First-principles data

amorphous InGaZnO₄ (a-InGaZnO₄), O atom (bonded to 2 In, 1 Ga and 1 Zn; 3.07 Å from the defect) at an O vacancy holding two H (charge +2; as one H on metal and a hydroxyl; the missing O was bonded to 1 In, 1 Ga and 1 Zn; nearest metals Zn at 1.9 Å, Ga at 2.0 Å, In at 2.5 Å, Ga at 2.7 Å and Ga at 3.1 Å) by LAK on r2SCAN geometries (remark: such values missed their lab check; a learned potential made the glass) => C_Q (e²qQ/h) of ¹⁷O -1.89 MHz